Simulation summary

Q: What does DFT (PBEsol) give for interstitial O at the Σ7 (321)[-111] symmetric tilt grain boundary in bcc W (boundary decorated with one O atom per 0.38 nm², elongated along its normal at 0 K with the cross-section held fixed, bicrystal cell of 60 sites, smallest width 5.5 Å, interboundary distance 13 Å) (remark: not checked against measurements; too small to tell from the scatter between runs)?
A: The change in peak tensile stress relative to the pristine grain boundary is -7.4 %.

Task: estimate the DFT (PBEsol) result for Si substituting for Mo at the Σ3 (111)[1-10] symmetric tilt grain boundary in bcc Mo (boundary decorated with one Si atom per 0.17 nm², elongated along its normal at 0 K with the cross-section held fixed, bicrystal cell of 30 sites, smallest width 4.5 Å, interboundary distance 14 Å) (remark: not checked against measurements).
Answer: change in peak tensile stress relative to the pristine grain boundary -21.4 %